First-principles data

- low-density amorphous InGaZnO4 (4.75 g/cm³), In atom (bonded to 5 O; 3.96 Å from the defect) at an O vacancy holding one H (charge +1; as H on metal; the missing O was bonded to 1 In, 1 Ga and 1 Zn; nearest metals Zn at 1.8 Å, Ga at 2.2 Å, In at 2.2 Å, Ga at 3.2 Å and Zn at 3.7 Å): HSE06 on r2SCAN geometries (remark: such values missed their lab check, which had only other elements; a learned potential made the glass) C_Q(¹¹⁵In) 381 MHz